Computed values

At the r2SCAN-L level, NiY₂Zn₃ (No. 25) shows a density of states within about 0.2 eV of the Fermi level of 0.788 states/eV per atom. At the DFT-r2SCAN level, HfW2C2 (R-3m) shows a density of states within about 0.2 eV of the Fermi level of 0.422 states/eV per atom. At the HISS+SOC level, NiSiZr (No. 189) (cell parameters taken from ZrRuSi) shows a density of states within about 0.2 eV of the Fermi level of 0.185 states/eV per atom. At the HSE06+D3(BJ) level, FeNiSe (No. 164) shows a density of states within about 0.2 eV of the Fermi level of 0.188 states/eV per atom, a spin polarisation near the Fermi level of -75.67 % and a largest spin moment on one atom of 3.066 μB. According to HSEsol, AlGaLa₄Ru₄ (No. 5) has a density of states within about 0.2 eV of the Fermi level of 0.294 states/eV per atom. At the DFT-PBEsol level, Mo₂NiW₂ (No. 1) ((001)-plane biaxial strain: -0.75%) (remark: doubtful: it relaxed to a cell whose proportions differ from the given one's by over 8%) shows a density of states within about 0.2 eV of the Fermi level of 1.050 states/eV per atom, an energy relative to the unstrained cell of 1.637 meV/atom and a mean in-plane stress, positive in tension of -2.136 GPa. At the DFT-PBEsol level, β-niobium subcarbide (uniaxial strain ε = -1% along [11-20]) shows a density of states within about 0.2 eV of the Fermi level of 0.438 states/eV per atom, an energy relative to the unstrained cell of 1.531 meV/atom and a uniaxial stress, positive in tension of -3.291 GPa. According to r2SCAN-L, CdCu₄Hf (No. 216) has a density of states within about 0.2 eV of the Fermi level of 0.166 states/eV per atom. At the r2SCAN-L level, Nb4N5 (I4/m) shows a density of states within about 0.2 eV of the Fermi level of 0.216 states/eV per atom. At the TPSS level, GaNb₂ (No. 139) shows a density of states within about 0.2 eV of the Fermi level of 0.977 states/eV per atom and a mean Fermi velocity of 2.757 10⁵ m/s. At the DFT (LDA) level, Co4CuRhAl2 (Cmmm) shows a density of states within about 0.2 eV of the Fermi level of 1.247 states/eV per atom, a spin polarisation near the Fermi level of -38.84 % and a largest spin moment on one atom of 0.473 μB. At the DFT-r2SCAN level, Au₂CuSnTe₄ (No. 121) shows a density of states within about 0.2 eV of the Fermi level of 0.424 states/eV per atom, a shear modulus (Hill average) of 15.25 GPa, a Young's modulus (Hill average) of 41.90 GPa, an elastic constant C11 of 65.59 GPa, an elastic constant C12 of 48.74 GPa and an elastic constant C13 of 49.32 GPa.